Simulation summary

Formula	Space group	Theory	Wire-grid polarizer extinction ratio at 248 nm [dB]	WGP transmittance at 248 nm [%]
monoclinic Sc2HfSe4	C2/m, #12	Meep, on r2SCAN	43.2	43
cubic Ti3InO	Pm-3m, #221	Meep, on r2SCAN	28.8	45